Within PBE+D3(BJ), BiNbCl8 (No. 12) is found to have a first-shell ⟨d⟩ at the Cl site of 2.549 Å.